Within HISS, Ag2Cu2TiS4 [I-42m] is found to have a computed maximum gap around the Fermi energy of 2.789 eV and a computed energy separation between the highest filled and lowest empty states of 2.789 eV. Within r2SCAN+D3(BJ), Mg2ZrTi [P4mm] is found to have an E_f of 0.02 eV/atom. RhCuAg7 [Imm2] was studied in r2SCAN+SOC, where its computed energy gap equals 0.00 eV. A (0 0 1) slab of Pt4In [Imma] (film thickness 6.9 Å) was studied in rev-vdW-DF2, where its vacuum work function equals 4.93 eV.